Calculated properties

Crystal  Symmetry  Theory  Cell volume per atom [Å³ per atom]
ErYN$_2$  R$\bar{3}$m, No. 166  r2SCAN+rVV10  14.2
K$_2$NiH$_7$  R$\bar{3}$m, No. 166  DFT (PBE)  13.5